Computed values

Q: What does VASP (PBE+U) give for a layer of Ga₂₁In₁₅N₃₆ 10 nm thick containing calcium impurities?
A: The defect level above the VBM is 0.4558 eV, the e⁻ capture barrier is 0.584 eV and the common logarithm of the Shockley–Read–Hall recombination lifetime is -3.97 s.

Task: estimate the HSE06 trap levels in multiphonon rate equations with Poisson's equation result for threefold-coordinated F in 3 nm HfO₂ on 1.45 nm SiO₂ with a −0.14 V dipole.
Answer: log10 of the threshold voltage shift in mV -0.809